Simulation summary

crystal & case & method & remark & result \\
\hline
hydroxylated (0001) surface of α-Al2O3 with a bridging OH density of 15.3 nm⁻² & surface Al atom (bonded to 5 O; 1.3 Å below the adsorbate-free surface's top heavy atom) beside the adsorbed product of the step OH* + MeSO3H → O3SMe* + H2O, coverage = 0.73/nm2 & PBEsol ΔSCF on r²SCAN+rVV10 geometries & its lab check passed, but had no case like this; its calibration, in a metal, may not carry over; the product may have lower forms & Al 2p3/2 BE (vs. E_vac of the adsorbate-free surface, one-point calibration to experiment) 77.81 eV \\
clean RuAl(110) & surface Al atom (bonded to 6 Ru and 2 Al, and to F of the adsorbate; level with the adsorbate-free surface's top heavy atom; one of 2 alike) beside reacted CF3 (split into CF (on Ru) and 2 × F (on Al and Ru)), coverage = 1.00/nm2 & PBEsol ΔSCF on r²SCAN+rVV10 geometries & its lab check passed, but had no case like this; its calibration, in a metal, may not carry over; other products may be lower & Al 2p3/2 core-electron binding energy (CEBE) from E_F on a scale anchored to one measured line 72.48 eV \\
bare Al(111) & surface Al atom (bonded to 6 Al, and to Cl of the adsorbate; 0.4 Å above the adsorbate-free surface's top heavy atom) beside adsorbed atomic Cl, coverage 0.91 per nm² & PBEsol ΔSCF on r²SCAN+rVV10 geometries & its lab check passed, but had no case like this & Al 2p3/2 core-electron binding energy (CEBE) from E_F on a scale anchored to one measured line 73.02 eV; XPS chemical shift of Al 2p3/2 from the substrate component 0.38 eV \\
clean AlN(10-10) & surface Al atom (bonded to 3 N, and to Cl of the adsorbate; level with the adsorbate-free surface's top heavy atom; Al-N 1.84 to 1.92 Å, Al-adsorbate Cl 2.28 Å; one of 2 alike) beside intact adsorbed ZrCl4, coverage = 1.08/nm2 & HSE06 ΔSCF on r²SCAN+rVV10 geometries & its lab check passed, but had no case like this; its calibration, in a metal, may not carry over & Al 2p3/2 BE (vs. E_vac of the adsorbate-free surface, one-point calibration to experiment) 78.69 eV \\
bare NiAl(110) & surface Al atom (bonded to 6 Ni and 3 Al, and to F and C of the adsorbate; 0.1 Å above the adsorbate-free surface's top heavy atom) beside reacted hexafluorobutadiene (split into 2 × F (on Al) and C4F4 (on Al and Ni)), coverage 1.08 per nm² & RPBE ΔSCF on r²SCAN+rVV10 geometries & its lab check passed, but had no case like this; its calibration, in a metal, may not carry over; other products may be lower & Al 2p3/2 core-electron binding energy (CEBE) from E_F on a scale anchored to one measured line 73.39 eV \\
silicon (100) surface (2×1) whose dimers each carry one hydrogen atom and one OH group, with all the groups on the same side of the row & Al atom (bonded to 3 C, and to O of the surface) of intact adsorbed AlMe3, coverage = 0.85/nm2 & PBEsol ΔSCF on r²SCAN+rVV10 geometries & its lab check passed, but had no case like this; its calibration, in a metal, may not carry over; at best metastable, as a reacted form is lower & Al 2p3/2 BE (vs. E_vac of the adsorbate-free surface, one-point calibration to experiment) 76.70 eV \\